one Mo adatom at the triangular-microfaceted B step of the Au(111) surface was studied in PBEsol (remark: the adatom is metastable, as it's lower once it enters or rearranges the surface), where its energy at the step's foot relative to the terrace equals -1.063 eV.
a single Ir adatom at an A-type step on Ir(111) with Ti in every other edge site was studied in r2SCAN+rVV10 (remark: the added element's arrangement is assumed), where its energy at the step's foot relative to the terrace equals -1.738 eV.
Cu/Cu(111), single adatom at a B-type step with alternating Cu and W edge atoms was studied in PBEsol (remark: the adatom is partly embedded, or the surface buckles under it; the added element's arrangement is assumed), where its energy at the step's foot relative to the terrace equals -1.019 eV.
Within RPBE, a single Mo adatom at a close-packed step of W(110) is found to have an energy at the step's foot relative to the terrace of -0.342 eV.
the isolated Ir adatom on Rh(111) at an A step (square microfacet) was studied in RPBE (remark: the adatom is metastable, as it's lower once it enters or rearranges the surface), where its energy at the step's foot relative to the terrace equals -1.224 eV.
one Ru adatom at the triangular-microfaceted B step of the Co(0001) surface was studied in RPBE, where its energy at the step's foot relative to the terrace equals -0.705 eV.
Within PBEsol, a single Cu adatom at a close-packed step of Ag(100) is found to have an energy at the step's foot relative to the terrace of -0.306 eV.
a single Al adatom at an A-type step on Al(111) with Ge in every other edge site was studied in r2SCAN+rVV10 (remark: the adatom is metastable, as it's lower once it enters or rearranges the surface; the added element's arrangement is assumed), where its energy at the step's foot relative to the terrace equals -0.610 eV.
a single Ti adatom at a close-packed step on vicinal Mo(110) was studied in RPBE, where its energy at the step's foot relative to the terrace equals -0.718 eV.
Within RPBE, one Cu adatom at the triangular-microfaceted B step of the Pt(111) surface (remark: the program warned about an electronic state) is found to have an energy at the step's foot relative to the terrace of -0.462 eV.
Within r2SCAN+rVV10, a lone Ni adatom at an A-type step edge on the Ni(111) surface is found to have an energy at the step's foot relative to the terrace of -1.018 eV.
Within PBEsol, a lone Ru adatom at a B step of Ru(0001) whose edge carries Sn in every third site, the step having a triangular microfacet (remark: functionals disagree on its spin; the added element's arrangement is assumed) is found to have an energy at the step's foot relative to the terrace of -0.591 eV.